Within r2SCAN, Ca2MgPd3Sb4 in P-4m2 is found to have an average Ca Bader charge of 1.46 e, an average Mg Bader charge of 1.59 e, an average Pd Bader charge of -0.78 e and an average Sb Bader charge of -0.55 e.